Pb₂ZrTiO₆ in I4/m, tetragonal was studied in GGA-PBE, where its calculated E_gap equals 2.07 eV.
When unstrained AgCl (Fm-3m) is measured, the band gap is 3.2 eV (298 K). NaCl-type AgCl (+2% biaxial strain in the (001) plane) was studied in GFN1-xTB (tight binding), where its calculated E_gap equals 1.80 eV.
Within HSE, an isolated sheet of As₂S₃ is found to have a calculated E_gap of 2.85 eV.
A sheet of WSe2 (+6% uniaxial strain in its plane, at right angles to a shortest lattice vector, other dimensions held) was studied in DFT-LDA, where its calculated E_gap equals 0.00 eV.
Within HSE, SnSi₇ in P4̄3m, cubic is found to have a calculated E_gap of 0.74 eV.
As measured, LiCl (Fm-3m) has a band gap of 9.5 eV (rock-salt, approximate). Within r²SCAN, rock-salt LiCl in Fm3̄m, cubic is found to have a calculated E_gap of 7.23 eV.
Within r²SCAN, GaInAl₂N₄ in P2/m, monoclinic is found to have a calculated E_gap of 1.98 eV.
Within GGA-PBE, Lu₃AlO₆ in Pm, monoclinic is found to have a calculated E_gap of 2.11 eV.
Within r2SCAN+D3(BJ), CsSrBr3 in Pnma is found to have a calculated E_gap of 5.17 eV.
Within HSE06@PBE, Ga₃Al₂P₂Sb₃ in Imm2, orthorhombic is found to have a calculated E_gap of 1.01 eV.
RbBH₈O₇ in P1̄, triclinic was studied in DFT-LDA, where its calculated E_gap equals 3.75 eV.
Within GGA-PBE, AgPbLaTeO6 in F-43m is found to have a calculated E_gap of 0.26 eV.